Calculated properties

Ga4Pd3Y2 (Cmce, orthorhombic)
functional: r2SCAN
density ρ: 7.95 g/cc
energy relative to competing phases: 51 meV per atom
atomisation energy per atom: 4.35 eV/atom
density of states at the Fermi energy: 0.48 per eV per atom

Sr7Ag8Be(AsO4)8 (P1)
functional: HSE06
total magnetic moment per atom: 0.0 μ_B/atom